Calculated properties

reaction Ru(PhEt)(chd)(g) + 8 NH3(g) → Ru(s) + C6H6(g) + 8 HCN(g) + 14 H2(g), PhEt: ethylbenzene, chd: 1,3-cyclohexadiene by RPBE//rev-vdW-DF2 (remark: this method missed its lab check, putting depositions too far uphill) => ΔE_elec of reaction 15.73 eV, Gibbs free energy change at 200 °C for gaseous reactants and products each at 1 bar 3.42 eV, Gibbs free energy change at 300 °C for gaseous reactants and products each at 1 bar 1.53 eV, Gibbs free energy change at 400 °C for gaseous reactants and products each at 1 bar -0.39 eV
reaction MoO2(acac)2(g) + 4 NH3(g) → Mo(s) + 4 HCN(g) + 6 CO(g) + 11 H2(g), acac: acetylacetonate by optB88-vdW//rev-vdW-DF2 (remark: this method missed its lab check, putting depositions too far uphill) => ΔE_elec of reaction 18.55 eV, Gibbs free energy change at 200 °C for gaseous reactants and products each at 1 bar 5.08 eV, Gibbs free energy change at 300 °C for gaseous reactants and products each at 1 bar 2.86 eV, Gibbs free energy change at 400 °C for gaseous reactants and products each at 1 bar 0.63 eV
net deposition reaction RhF₆ (g) + 3⁄2 CH₃OH (g) -> Rh (s) + 3⁄2 CO (g) + 6 HF (g) by optB88-vdW//rev-vdW-DF2 (remark: this method missed its lab check, putting depositions too far uphill) => ΔE_elec of reaction -4.72 eV, Gibbs free energy change at 200 °C for gaseous reactants and products each at 1 bar -8.35 eV, Gibbs free energy change at 300 °C for gaseous reactants and products each at 1 bar -9.05 eV, Gibbs free energy change at 400 °C for gaseous reactants and products each at 1 bar -9.75 eV